Relaxed structures from a DFT study of a regular Hf-O bond near the interface of HfO2 on GaN(0001)

They can include metastable forms and reference structures, such as a clean host or a free molecule. Learned potentials proposed many of the starting structures, and made any amorphous part.

A reaction's end (Ga75H6Hf36N75O73), relaxed in r2SCAN:
265
Lattice="11.4785 0 0 -0.4415 11.47 0 0.3635 -0.1144 23.3649" pbc="T T T"
N 6.719 0.422 0.07
N 8.95 2.607 0.07
N 5.776 3.384 0.075
N 2.566 3.977 0.114
N 10.979 4.73 0.135
N 4.894 6.381 0.112
N 1.836 7.028 0.128
N 10.254 7.876 0.091
N 1.001 10.255 0.106
N 0.573 1.594 0.169
N 7.003 8.639 0.205
N 4.167 9.348 0.209
N 8.012 5.641 0.265
N 9.33 10.93 0.317
N 3.672 0.979 0.368
Ga 4.369 4.572 0.723
Ga 0.558 8.431 0.699
Ga 8.82 9.08 0.717
Ga 8.484 0.85 0.773
Ga 10.732 2.917 0.805
Ga 7.549 3.791 0.774
Ga 1.26 5.268 0.794
Ga 9.838 6.112 0.819
Ga 5.842 10.082 0.84
Ga 2.801 10.597 0.767
Ga 5.396 1.631 0.865
Ga 2.246 2.202 0.895
Ga 6.631 6.862 0.94
Ga 3.554 7.606 0.881
Ga -0.336 11.391 0.975
N 8.467 0.765 2.743
N 7.574 3.818 2.748
N 4.442 4.576 2.719
N 0.512 8.395 2.703
N 8.882 9.138 2.719
N 5.38 1.543 2.799
N 2.266 2.259 2.83
N 10.677 3.006 2.779
N 1.355 5.321 2.758
N 9.777 6.104 2.775
N 6.663 6.858 2.845
N 3.575 7.622 2.811
N 5.825 9.978 2.794
N 2.728 10.668 2.759
N -0.376 11.417 2.873
Ga 6.712 0.275 3.425
Ga 3.609 0.981 3.405
Ga 8.902 2.537 3.403
Ga 5.796 3.338 3.392
Ga 2.693 4.062 3.401
Ga 11.083 4.803 3.408
Ga 8.02 5.591 3.425
Ga 4.886 6.337 3.426
Ga 1.795 7.107 3.398
Ga 10.223 7.898 3.38
Ga 7.131 8.668 3.409
Ga 4.056 9.418 3.401
Ga 0.978 10.142 3.422
Ga 9.308 10.914 3.406
Ga 0.5 1.749 3.458
N 5.802 3.312 5.348
N 6.699 0.239 5.369
N 3.598 0.99 5.358
N 0.491 1.761 5.399
N 8.897 2.528 5.368
N 2.701 4.067 5.361
N 11.088 4.819 5.373
N 8.01 5.596 5.378
N 4.907 6.356 5.373
N 1.809 7.113 5.364
N 10.212 7.889 5.354
N 7.129 8.65 5.367
N 4.044 9.403 5.36
N 0.946 10.16 5.378
N 9.322 10.927 5.363
Ga 8.46 0.739 6.01
Ga 5.37 1.513 5.968
Ga 2.268 2.271 5.977
Ga 10.655 3.044 6.032
Ga 7.573 3.807 5.992
Ga 4.47 4.575 5.988
Ga 1.372 5.333 6.011
Ga 9.778 6.108 6.009
Ga 6.675 6.874 6.007
Ga 3.578 7.628 6.002
Ga 0.489 8.382 6.019
Ga 8.888 9.152 6.027
Ga 5.805 9.92 6
Ga 2.717 10.671 5.991
Ga 11.088 11.437 6
N 5.376 1.494 7.911
N 2.264 2.274 7.922
N 7.583 3.802 7.944
N 4.481 4.575 7.932
N 2.705 10.668 7.937
N 11.524 -0.016 7.958
N 8.46 0.723 7.963
N 10.663 3.049 8.007
N 1.373 5.332 7.982
N 9.774 6.106 7.974
N 6.668 6.878 7.969
N 3.572 7.625 7.967
N 0.477 8.382 7.98
N 8.883 9.159 7.989
N 5.795 9.909 7.951
Ga 3.598 0.996 8.514
Ga 5.802 3.281 8.524
Ga 2.724 4.047 8.55
Ga 6.689 0.211 8.581
Ga 0.521 1.753 8.603
Ga 8.885 2.501 8.582
Ga 11.086 4.847 8.646
Ga 8 5.603 8.579
Ga 4.9 6.355 8.602
Ga 1.811 7.121 8.613
Ga 7.117 8.663 8.646
Ga 4.036 9.41 8.6
Ga 0.929 10.181 8.568
Ga 10.186 7.884 8.654
Ga 9.34 10.932 8.655
N 3.605 0.999 10.43
N 6.691 0.195 10.529
N 8.882 2.474 10.548
N 5.813 3.261 10.451
N 2.764 4.033 10.489
N 7.98 5.601 10.523
N 0.917 10.194 10.505
N 0.547 1.766 10.582
N 4.874 6.354 10.573
N 1.788 7.114 10.599
N 10.172 7.885 10.615
N 7.102 8.679 10.603
N 4.019 9.417 10.559
N 9.353 10.944 10.628
N 11.094 4.856 10.664
Ga 7.556 3.796 11.034
Ga 5.363 1.486 11.075
Ga 2.357 2.264 11.129
Ga 10.651 3.028 11.087
Ga 4.528 4.526 11.137
Ga 1.463 5.273 11.14
Ga 0.455 8.445 11.13
Ga 2.69 10.716 11.084
Ga 8.416 0.679 11.205
Ga 6.665 6.89 11.156
Ga 3.557 7.655 11.199
Ga 11.563 -0.023 11.267
Ga 9.691 6.125 11.317
Ga 5.756 9.942 11.294
Ga 8.863 9.162 11.362
O 5.221 1.224 12.854
O 10.559 2.795 12.945
O 7.629 3.777 12.879
O 2.077 5.256 12.947
H 8.84 9.264 12.912
O 2.464 11.004 12.868
O 2.489 2.381 13.02
O 4.843 4.21 12.962
O 6.425 6.869 13.003
O 0.613 8.611 13.006
O 0.304 0.072 13.141
O 9.264 6.269 13.097
O 3.387 7.852 13.086
O 8.218 0.65 13.156
O 5.632 9.901 13.154
H 6.049 2.247 13.845
Hf 1.529 7.028 13.896
Hf 0.68 1.927 13.987
Hf 8.807 2.483 13.955
Hf 6.482 5.098 14.123
Hf 3.868 0.81 14.175
Hf 5.141 8.024 14.185
Hf 3.357 4.342 14.341
Hf 1.215 10.173 14.342
H 6.386 2.609 14.426
O 4.72 6.017 14.626
O 11.443 5.952 14.684
Hf 6.917 11.023 14.728
Hf 9.441 6.177 15.034
O 6.849 8.964 14.967
O 8.859 4.123 15.098
O 1.868 0.801 15.152
O 1.497 3.404 15.196
O 3.077 10.447 15.175
O 10.489 1.843 15.37
O 3.981 2.543 15.448
O 2.426 5.907 15.43
O 5.589 0.418 15.51
O 1.462 8.265 15.481
O 7.447 6.381 15.623
O 7.91 1.706 15.736
O -0.137 10.149 15.822
O 6.051 4.164 15.876
O 8.599 10.659 15.877
O 4.305 8.386 16.108
Hf 0.7 4.925 16.335
O 9.719 7.916 16.255
Hf 10.734 0.174 16.681
Hf 6.035 2.245 16.715
Hf 7.846 8.766 16.659
Hf 4.216 10.409 16.839
O 10.004 5.226 16.864
Hf 2.524 2.219 17.044
Hf 9.323 3.093 16.958
Hf 2.993 7.129 17
O 6.28 10.205 17.061
Hf 0.015 8.584 17.21
O 4.646 5.881 17.332
O 2.437 4.345 17.37
Hf 6.678 5.477 17.463
O 0.724 6.578 17.52
O 0.87 1.173 17.567
O 11.413 3.55 17.587
O 3.567 0.517 17.698
O 7.528 3.462 17.68
O 2.061 8.899 17.867
O 6.853 7.532 17.955
O 9.822 1.4 18.08
O 4.442 2.837 18.105
O 10.66 10.206 18.21
O 6.117 0.914 18.336
O 8.213 9.571 18.655
Hf 3.823 4.738 18.813
Hf 10.412 5.643 18.85
O 8.437 5.846 18.8
O 4.465 9.8 18.806
O 3.065 6.726 19.08
O 10.474 7.672 19.123
Hf 6.399 10.571 19.133
Hf 11.544 2.259 19.194
O 2.16 2.708 19.327
O 5.858 4.876 19.28
Hf 4.319 1.169 19.619
O 10.07 3.731 19.607
Hf 7.915 7.607 19.737
Hf 2.878 8.935 19.708
Hf 9.66 10.494 19.948
O 11.417 0.575 20.335
O 2.376 10.735 20.34
O 8.361 0.173 20.416
O 6.454 8.953 20.458
O 5.712 0.06 20.716
O 5.545 2.514 20.694
O 1.363 5.126 20.717
O 1.366 7.917 20.843
O 3.895 4.702 20.97
O 9.054 8.762 21.003
O 10.062 5.911 21.06
O 4.014 7.925 21.119
Hf 6.149 4.417 21.187
O 6.901 6.473 21.187
O 11.183 9.872 21.238
O 2.962 1.495 21.344
O 11.669 2.875 21.278
O 7.93 3.427 21.263
Hf 10.857 7.843 21.295
Hf 2.139 3.352 21.444
Hf 2.637 6.447 21.414
Hf 7.089 1.333 21.482
Hf 1.463 -0.057 21.615
Hf 9.983 3.937 21.651
Hf 5.784 8.039 22.064
H 8.274 5.767 22.639
H 3.985 0.969 22.715
H 9.797 10.817 22.67

A reaction's end (Ga75H6Hf36N75O73), relaxed in r2SCAN:
265
Lattice="11.4785 0 0 -0.4415 11.47 0 0.3635 -0.1144 23.3649" pbc="T T T"
N 6.719 0.422 0.069
N 8.95 2.606 0.069
N 5.776 3.384 0.075
N 2.566 3.976 0.113
N 10.98 4.729 0.134
N 4.894 6.38 0.111
N 1.836 7.028 0.127
N 10.254 7.876 0.09
N 1.002 10.254 0.105
N 0.573 1.594 0.168
N 7.003 8.639 0.204
N 4.167 9.348 0.208
N 8.012 5.641 0.264
N 9.331 10.929 0.315
N 3.672 0.979 0.367
Ga 4.369 4.572 0.722
Ga 0.558 8.431 0.697
Ga 8.82 9.08 0.715
Ga 8.485 0.849 0.772
Ga 10.733 2.917 0.804
Ga 7.549 3.791 0.773
Ga 1.26 5.267 0.793
Ga 9.838 6.112 0.818
Ga 5.842 10.081 0.839
Ga 2.801 10.596 0.765
Ga 5.396 1.63 0.864
Ga 2.246 2.201 0.894
Ga 6.632 6.862 0.939
Ga 3.554 7.606 0.88
Ga -0.336 11.391 0.974
N 8.467 0.764 2.742
N 7.575 3.818 2.747
N 4.442 4.576 2.718
N 0.513 8.394 2.702
N 8.882 9.138 2.717
N 5.38 1.543 2.798
N 2.267 2.258 2.829
N 10.677 3.006 2.778
N 1.355 5.321 2.757
N 9.777 6.104 2.774
N 6.664 6.858 2.844
N 3.576 7.622 2.81
N 5.825 9.978 2.793
N 2.728 10.668 2.757
N -0.376 11.417 2.872
Ga 6.712 0.275 3.424
Ga 3.609 0.98 3.403
Ga 8.902 2.537 3.401
Ga 5.796 3.337 3.391
Ga 2.693 4.062 3.399
Ga 11.083 4.803 3.407
Ga 8.02 5.591 3.424
Ga 4.886 6.337 3.425
Ga 1.795 7.107 3.397
Ga 10.223 7.897 3.379
Ga 7.132 8.668 3.407
Ga 4.056 9.418 3.4
Ga 0.978 10.141 3.421
Ga 9.308 10.914 3.404
Ga 0.5 1.749 3.457
N 5.802 3.312 5.347
N 6.699 0.239 5.367
N 3.598 0.99 5.357
N 0.491 1.76 5.398
N 8.897 2.528 5.367
N 2.701 4.067 5.359
N 11.088 4.818 5.372
N 8.01 5.596 5.377
N 4.907 6.356 5.372
N 1.809 7.113 5.363
N 10.212 7.888 5.352
N 7.13 8.65 5.365
N 4.044 9.403 5.359
N 0.946 10.159 5.377
N 9.322 10.926 5.361
Ga 8.461 0.738 6.009
Ga 5.37 1.512 5.967
Ga 2.268 2.271 5.976
Ga 10.656 3.043 6.031
Ga 7.574 3.807 5.991
Ga 4.471 4.575 5.987
Ga 1.372 5.332 6.01
Ga 9.779 6.108 6.008
Ga 6.675 6.873 6.006
Ga 3.578 7.628 6.001
Ga 0.489 8.382 6.018
Ga 8.888 9.152 6.025
Ga 5.805 9.92 5.999
Ga 2.717 10.671 5.99
Ga 11.088 11.437 5.999
N 5.376 1.493 7.91
N 2.265 2.273 7.92
N 7.583 3.802 7.943
N 4.482 4.574 7.931
N 5.795 9.909 7.95
N 2.706 10.668 7.936
N 11.524 -0.016 7.957
N 8.461 0.722 7.961
N 10.663 3.049 8.005
N 1.374 5.332 7.98
N 9.775 6.106 7.972
N 6.668 6.878 7.968
N 3.573 7.625 7.966
N 0.478 8.381 7.978
N 8.884 9.159 7.988
Ga 3.599 0.996 8.512
Ga 5.803 3.28 8.523
Ga 2.724 4.047 8.549
Ga 6.689 0.211 8.579
Ga 0.521 1.752 8.601
Ga 8.886 2.501 8.581
Ga 11.086 4.847 8.644
Ga 8 5.602 8.578
Ga 4.9 6.355 8.601
Ga 1.811 7.12 8.611
Ga 7.117 8.662 8.645
Ga 4.037 9.409 8.599
Ga 0.929 10.181 8.567
Ga 10.187 7.884 8.653
Ga 9.34 10.932 8.654
N 3.605 0.998 10.428
N 6.692 0.194 10.528
N 8.883 2.474 10.547
N 5.814 3.26 10.45
N 2.765 4.033 10.488
N 7.98 5.601 10.522
N 0.917 10.194 10.503
N 0.548 1.765 10.581
N 4.874 6.353 10.572
N 1.789 7.114 10.598
N 10.173 7.885 10.614
N 7.102 8.678 10.602
N 4.019 9.417 10.557
N 9.353 10.943 10.627
N 11.094 4.855 10.663
Ga 7.556 3.795 11.033
Ga 5.363 1.485 11.073
Ga 2.357 2.263 11.128
Ga 10.652 3.027 11.086
Ga 4.529 4.525 11.136
Ga 1.463 5.272 11.139
Ga 0.455 8.445 11.128
Ga 2.69 10.716 11.083
Ga 8.416 0.679 11.204
Ga 6.666 6.889 11.155
Ga 3.558 7.654 11.198
Ga 11.563 -0.024 11.265
Ga 9.692 6.125 11.316
Ga 5.757 9.941 11.293
Ga 8.863 9.161 11.361
O 5.22 1.224 12.852
O 10.559 2.794 12.943
O 7.63 3.777 12.878
O 2.077 5.255 12.945
H 8.84 9.264 12.911
O 2.464 11.004 12.867
O 2.489 2.38 13.019
O 4.843 4.209 12.961
O 6.425 6.869 13.002
O 0.613 8.611 13.005
O 0.304 0.071 13.139
O 9.265 6.269 13.096
O 3.387 7.852 13.085
O 8.218 0.65 13.155
O 5.632 9.9 13.152
H 6.051 2.245 13.844
Hf 1.53 7.027 13.895
Hf 0.68 1.927 13.986
Hf 8.807 2.483 13.954
Hf 6.482 5.098 14.122
Hf 3.868 0.81 14.174
Hf 5.142 8.024 14.184
Hf 3.358 4.342 14.34
Hf 1.215 10.172 14.341
H 6.388 2.607 14.424
O 4.721 6.017 14.625
O 11.443 5.952 14.682
Hf 6.918 11.023 14.728
Hf 9.441 6.178 15.033
O 6.849 8.964 14.966
O 8.858 4.123 15.097
O 1.869 0.8 15.151
O 1.497 3.404 15.195
O 3.078 10.447 15.174
O 10.49 1.843 15.369
O 3.981 2.543 15.447
O 2.426 5.906 15.429
O 5.589 0.417 15.509
O 1.462 8.265 15.479
O 7.447 6.381 15.621
O 7.911 1.706 15.735
O -0.136 10.149 15.821
O 6.051 4.163 15.874
O 8.6 10.658 15.876
O 4.305 8.385 16.106
Hf 0.7 4.924 16.334
O 9.719 7.917 16.253
Hf 10.734 0.174 16.681
Hf 6.035 2.245 16.715
Hf 7.846 8.766 16.658
Hf 4.216 10.408 16.838
O 10.004 5.227 16.862
Hf 2.525 2.219 17.043
Hf 9.322 3.093 16.956
Hf 2.993 7.128 16.999
O 6.28 10.205 17.06
Hf 0.015 8.584 17.209
O 4.646 5.88 17.331
O 2.437 4.344 17.369
Hf 6.678 5.477 17.462
O 0.726 6.578 17.517
O 0.87 1.175 17.565
O 11.412 3.553 17.589
O 3.567 0.516 17.697
O 7.528 3.462 17.679
O 2.062 8.899 17.866
O 6.853 7.532 17.954
O 9.822 1.401 18.079
O 4.442 2.836 18.104
O 10.66 10.206 18.209
O 6.117 0.913 18.335
O 8.214 9.57 18.654
Hf 3.823 4.737 18.812
Hf 10.412 5.641 18.849
O 8.437 5.845 18.799
O 4.465 9.799 18.805
O 3.065 6.726 19.079
O 10.476 7.671 19.121
Hf 6.399 10.57 19.132
Hf 11.543 2.259 19.193
O 2.16 2.708 19.327
O 5.858 4.875 19.279
Hf 4.318 1.167 19.618
O 10.068 3.73 19.607
Hf 7.915 7.606 19.736
Hf 2.879 8.934 19.706
Hf 9.66 10.493 19.947
O 11.417 0.575 20.333
O 2.376 10.735 20.338
O 8.361 0.173 20.415
O 6.454 8.953 20.457
O 5.712 0.059 20.715
O 5.544 2.513 20.693
O 1.363 5.126 20.716
O 1.367 7.917 20.843
O 3.896 4.701 20.969
O 9.055 8.761 21.001
O 10.062 5.911 21.058
O 4.014 7.924 21.118
Hf 6.149 4.416 21.186
O 6.9 6.472 21.186
O 11.183 9.871 21.237
O 2.962 1.494 21.343
O 11.669 2.875 21.277
O 7.929 3.426 21.262
Hf 10.858 7.842 21.293
Hf 2.138 3.351 21.443
Hf 2.637 6.447 21.413
Hf 7.089 1.332 21.48
Hf 1.464 -0.058 21.613
Hf 9.982 3.936 21.65
Hf 5.785 8.038 22.063
H 8.274 5.766 22.638
H 3.985 0.969 22.713
H 9.798 10.817 22.669

A reaction's end (Ga75H6Hf36N75O73), relaxed in r2SCAN:
265
Lattice="11.4785 0 0 -0.4415 11.47 0 0.3635 -0.1144 23.3649" pbc="T T T"
N 6.72 0.421 0.062
N 8.947 2.605 0.069
N 5.774 3.389 0.076
N 2.566 3.975 0.119
N 10.977 4.731 0.138
N 4.899 6.374 0.106
N 1.84 7.03 0.124
N 10.258 7.878 0.091
N 1.007 10.255 0.108
N 0.578 1.597 0.165
N 7.007 8.638 0.206
N 4.17 9.348 0.205
N 8.014 5.642 0.263
N 9.333 10.93 0.315
N 3.67 0.98 0.355
Ga 4.364 4.573 0.727
Ga 0.564 8.431 0.696
Ga 8.824 9.08 0.713
Ga 8.486 0.848 0.77
Ga 10.731 2.916 0.798
Ga 7.551 3.791 0.772
Ga 1.261 5.272 0.788
Ga 9.839 6.116 0.819
Ga 5.845 10.079 0.837
Ga 2.805 10.595 0.763
Ga 5.396 1.629 0.855
Ga 2.248 2.203 0.895
Ga 6.632 6.862 0.936
Ga 3.557 7.603 0.872
Ga -0.332 11.392 0.968
N 8.466 0.761 2.741
N 7.574 3.817 2.747
N 4.441 4.574 2.722
N 0.514 8.393 2.703
N 8.883 9.136 2.717
N 5.379 1.541 2.792
N 2.268 2.255 2.83
N 10.677 3.003 2.775
N 1.356 5.32 2.755
N 9.777 6.104 2.775
N 6.663 6.857 2.842
N 3.577 7.62 2.806
N 5.825 9.975 2.792
N 2.731 10.667 2.757
N -0.376 11.416 2.869
Ga 6.711 0.272 3.422
Ga 3.61 0.978 3.404
Ga 8.902 2.534 3.397
Ga 5.795 3.334 3.388
Ga 2.69 4.06 3.398
Ga 11.083 4.801 3.401
Ga 8.019 5.591 3.421
Ga 4.886 6.337 3.422
Ga 1.797 7.106 3.395
Ga 10.225 7.898 3.378
Ga 7.132 8.666 3.405
Ga 4.057 9.415 3.398
Ga 0.979 10.141 3.418
Ga 9.309 10.911 3.402
Ga 0.5 1.746 3.454
N 5.8 3.307 5.347
N 6.696 0.233 5.368
N 3.598 0.987 5.36
N 0.49 1.756 5.396
N 8.896 2.522 5.364
N 2.698 4.063 5.359
N 11.088 4.815 5.367
N 8.009 5.594 5.375
N 4.906 6.354 5.37
N 1.81 7.109 5.364
N 10.211 7.888 5.353
N 7.129 8.647 5.365
N 4.044 9.398 5.36
N 0.946 10.158 5.377
N 9.321 10.921 5.361
Ga 8.459 0.732 6.004
Ga 5.369 1.507 5.967
Ga 2.265 2.268 5.975
Ga 10.655 3.04 6.024
Ga 7.574 3.804 5.983
Ga 4.467 4.573 5.981
Ga 1.37 5.329 6.009
Ga 9.781 6.105 6.002
Ga 6.673 6.871 6.004
Ga 3.578 7.623 6.003
Ga 0.489 8.379 6.016
Ga 8.885 9.148 6.028
Ga 5.805 9.913 6.002
Ga 2.717 10.666 5.988
Ga 11.085 11.434 5.999
N 5.374 1.487 7.917
N 2.258 2.269 7.923
N 7.584 3.799 7.934
N 4.476 4.573 7.925
N 2.706 10.66 7.938
N 11.518 -0.019 7.959
N 8.455 0.711 7.958
N 10.659 3.044 7.996
N 1.371 5.326 7.982
N 9.78 6.103 7.965
N 6.664 6.873 7.966
N 3.574 7.617 7.97
N 0.479 8.379 7.978
N 8.877 9.153 7.994
N 5.795 9.897 7.959
Ga 3.589 0.99 8.505
Ga 5.801 3.286 8.503
Ga 2.722 4.043 8.549
Ga 6.689 0.198 8.578
Ga 0.51 1.752 8.605
Ga 8.884 2.491 8.567
Ga 11.082 4.837 8.645
Ga 8.004 5.604 8.563
Ga 4.902 6.348 8.609
Ga 1.811 7.115 8.61
Ga 10.187 7.88 8.647
Ga 4.035 9.399 8.604
Ga 0.926 10.179 8.563
Ga 7.114 8.647 8.663
Ga 9.334 10.926 8.658
N 3.595 0.991 10.43
N 5.812 3.264 10.431
N 6.68 0.176 10.545
N 8.873 2.454 10.521
N 2.765 4.027 10.49
N 7.996 5.604 10.497
N 0.914 10.197 10.502
N 0.531 1.767 10.586
N 4.878 6.338 10.585
N 1.789 7.109 10.597
N 10.175 7.885 10.605
N 7.097 8.652 10.629
N 4.017 9.403 10.566
N 9.342 10.938 10.635
N 11.089 4.84 10.665
Ga 5.361 1.477 10.984
Ga 7.571 3.799 10.988
Ga 2.338 2.261 11.132
Ga 10.619 3.019 11.116
Ga 4.528 4.518 11.144
Ga 1.456 5.266 11.134
Ga 0.455 8.443 11.115
Ga 2.686 10.701 11.077
Ga 8.409 0.678 11.223
Ga 6.678 6.848 11.198
Ga 3.558 7.638 11.208
Ga 11.553 -0.023 11.261
Ga 9.699 6.122 11.308
Ga 5.756 9.912 11.314
Ga 8.864 9.15 11.369
O 7.668 3.811 12.805
O 5.217 1.54 12.851
O 2.073 5.266 12.938
H 8.849 9.268 12.918
O 2.531 11.023 12.867
O 2.444 2.394 13.014
H 5.227 2.53 13.007
O 10.461 2.755 12.96
O 4.84 4.088 12.984
O 6.438 6.716 13.03
O 0.633 8.637 12.985
O 0.322 0.075 13.136
O 9.309 6.318 13.084
O 3.413 7.818 13.098
O 8.161 0.626 13.174
O 5.618 9.937 13.177
Hf 1.509 7.039 13.893
Hf 0.614 1.951 13.982
Hf 8.642 2.465 14.012
Hf 3.824 0.804 14.228
Hf 6.502 4.893 14.229
Hf 5.17 7.888 14.201
Hf 1.194 10.186 14.336
Hf 3.302 4.341 14.354
H 6.569 2.78 14.517
O 4.71 5.922 14.629
O 11.43 5.954 14.674
Hf 6.893 10.932 14.731
O 6.875 8.883 14.92
Hf 9.415 6.185 15.019
O 1.894 0.84 15.122
O 8.714 4.16 15.102
O 1.466 3.424 15.174
O 3.036 10.467 15.205
O 5.579 0.415 15.438
O 10.479 1.871 15.392
O 3.974 2.554 15.425
O 2.409 5.946 15.421
O 1.412 8.292 15.464
O 7.435 6.393 15.678
O -0.126 10.206 15.825
O 7.992 1.641 15.868
O 8.613 10.594 15.856
O 5.933 4.248 16.067
O 4.289 8.375 16.073
O 9.733 7.913 16.247
Hf 0.692 4.941 16.328
Hf 6.1 2.29 16.602
Hf 7.843 8.713 16.643
Hf 10.673 0.179 16.688
O 10.008 5.218 16.83
Hf 4.221 10.411 16.833
Hf 9.326 3.099 16.981
Hf 2.988 7.125 17.025
O 6.291 10.191 16.978
Hf 2.525 2.218 17.055
Hf 0.02 8.606 17.198
O 2.474 4.359 17.312
O 4.637 5.973 17.412
O 0.854 1.202 17.544
Hf 6.681 5.513 17.534
O 0.719 6.589 17.516
O 11.427 3.594 17.615
O 3.538 0.499 17.698
O 7.548 3.476 17.693
O 2.071 8.896 17.865
O 6.837 7.568 18.003
O 9.83 1.417 18.114
O 4.43 2.816 18.115
O 10.666 10.221 18.203
O 6.089 0.872 18.261
O 8.227 9.583 18.637
Hf 3.823 4.717 18.809
Hf 10.426 5.655 18.835
O 8.454 5.877 18.785
O 4.492 9.765 18.776
O 3.001 6.698 19.12
O 10.49 7.687 19.122
Hf 6.415 10.571 19.094
Hf 11.543 2.277 19.196
O 2.13 2.786 19.317
O 5.846 4.862 19.308
Hf 4.363 1.176 19.58
O 10.064 3.754 19.605
Hf 2.894 8.931 19.709
Hf 7.939 7.628 19.757
Hf 9.677 10.51 19.944
O 11.459 0.573 20.316
O 8.381 0.187 20.396
O 2.409 10.721 20.354
O 6.477 8.981 20.47
O 5.748 0.062 20.676
O 5.572 2.512 20.693
O 1.304 5.143 20.783
O 1.376 7.946 20.857
O 3.863 4.685 20.964
O 10.041 5.937 21.048
O 9.07 8.788 21.008
O 4.03 7.921 21.108
Hf 6.148 4.413 21.218
O 6.907 6.481 21.181
O 11.19 9.884 21.244
O 2.961 1.509 21.305
O 11.648 2.867 21.281
O 7.935 3.445 21.273
Hf 10.871 7.854 21.292
Hf 2.123 3.353 21.448
Hf 2.63 6.443 21.394
Hf 7.111 1.33 21.472
Hf 1.486 -0.057 21.606
Hf 9.986 3.961 21.648
Hf 5.791 8.046 22.053
H 8.277 5.771 22.638
H 3.984 0.973 22.701
H 9.803 10.812 22.669
